Simulation summary

Q: What does HSE06 give for BaYZnFeO5 (space group P4mm)?
A: The magnetic moment is 0.00 Bohr magnetons per atom.

Q: What does HSE06 give for Th$_{2}$SrBaRb$_{4}$O$_{8}$ (space group No. 12)?
A: The calculated band gap with SOC is 4.16 eV.